Simulation summary

| Compound | Symmetry | Functional | Formation energy [eV/atom] |
|---|---|---|---|
| C₁₂H₁₄ClNO₂S | P-1 | r²SCAN+rVV10 | -0.19 |
| RhTe6Br3 | R-3c | r²SCAN+rVV10 | -0.35 |
| NiGeAsO₆ | P-31c | r²SCAN+U | -1.38 |
| Ta3Nb3Sb2 | Pmm2 | DFT-r2SCAN | -0.26 |
| W₄FeIr₅ | P4/mmm | DFT-r2SCAN | -0.26 |
| Rb₂TlNpCl₆ | P2₁/c | r²SCAN+U | -2.12 |
| CaSc5S6 | C2/m | DFT-r2SCAN | -2.14 |
| Sr₃CaRh | C222₁ | r²SCAN+rVV10 | -0.15 |
| PdZrF6 | Fm-3m | DFT-r2SCAN | -3.01 |
| NbVAl₆ | P4/mmm | DFT-r2SCAN | -0.40 |
| Rb₂SnO₂S | Cmcm | DFT-r2SCAN | -1.61 |
| Ta₂FeCo | Amm2 | DFT-r2SCAN | -0.01 |
| Mg₂PtGa₈ | P4/mmm | DFT-r2SCAN | -0.18 |
| Ba2CeUS6 | P21/c | r²SCAN+rVV10 | -2.20 |
| Cs₂La₂Ti₃O₁₀ | Fmm2 | DFT-r2SCAN | -3.28 |
| Cs₂KGaF₆ | Fm-3m | DFT-r2SCAN | -3.09 |
| Co₈RhSe₈ | Fm-3m | DFT-r2SCAN | -0.24 |
| MnVO4·H2O | C2/c | r²SCAN+U | -1.85 |
| SrMn₃(BO₃)₄ | C2 | r²SCAN+U | -2.46 |
| LiUIBr₄ | C2/m | r²SCAN+U | -1.52 |
| Ni₂Rh₃Pt₈ | P-1 | DFT-r2SCAN | -0.04 |
| BaAg₆Te₄ | Cm | r²SCAN+rVV10 | -0.38 |
| Hf₂Pd₃Cu₄ | C2/m | DFT-r2SCAN | -0.42 |
| MgHgTe2 | P3m1 | r²SCAN+rVV10 | -0.58 |
| Zr₂Rh₄Pt₂B | I4/mmm | DFT-r2SCAN | -0.96 |
| SrRhBi | Pnma | r²SCAN+rVV10 | -0.61 |
| CeCo₅P₃ | Pnma | DFT-r2SCAN | -0.74 |
| Ba₃Al₂Ge₄ | C2/m | DFT-r2SCAN | -0.56 |
| SmTaO4 | C2/c | DFT-r2SCAN | -3.53 |
| Sr₂MgPd₃Sn₄ | P-4m2 | DFT-r2SCAN | -0.67 |
| BaLa₂P | R3m | r²SCAN+rVV10 | -0.83 |
| LaPtAuGa2 | P4/nmm | DFT-r2SCAN | -0.90 |